First-principles data

formula	space group	experiment	theory	conduction-band effective mass [m_e]
3C-silicon carbide	F-43m, no. 216	electron mass = 0.31 m_e (zincblende)	PBEsol	0.29